Simulation summary

gaseous SbOBr⁻, doublet, anion of: bromooxoantimony by ωB97X-D3(BJ) -> zero-point energy 0.072 eV
hydroxylated monoclinic-phase HfO$_{2}$ (001), bridging OH site density 7.6 per nm², reaction O-H* + Hf(NMe2)4 → O-Hf(NMe2)3* + HNMe2 (first ligand exchange), 1.06 nm² slab cell by RPBE//r2SCAN+rVV10 (remark: r2SCAN+rVV10 missed its lab check on barriers; a barrierless path may exist; a lower path may exist; crowded by its periodic images) -> activation barrier (from the adsorbed state) -0.24 eV, transition-state energy (relative to the separated reactants) 1.36 eV, reverse barrier (from the adsorbed products) 0.40 eV
bare MgO(100), ligand transfer O* + SF4 → O-SF3* + F*, which hands F to a top Mg atom (originally bonded to 5 O), 1.41 nm² cell by r2SCAN+rVV10 -> zero-point correction to the activation barrier (from the adsorbed state) 0.00 eV, zero-point correction to the transition-state energy (relative to the separated reactants) 0.02 eV, zero-point correction to the adsorption energy before reaction 0.01 eV, zero-point correction to the reaction energy (from the separated reactants to the product) 0.02 eV
H interstitial in 2:1:2 (In:Ga:Zn) amorphous In-Ga-Zn oxide, sample #2, 161 atoms by HSE06 (relaxed in HSE06) + transition-state theory with r2SCAN prefactors (remark: a learned potential made the glass; the activation energy is too high, to judge by measurements) -> log10 of the defect's diffusivity in cm²/s (charge +1, at 100 °C) -21.2, log10 of the defect's diffusivity in cm²/s (charge +1, at 200 °C) -16.9, log10 of the defect's diffusivity in cm²/s (charge +1, at 300 °C) -14.1, log10 of the defect's diffusivity in cm²/s (charge +1, at 400 °C) -12.1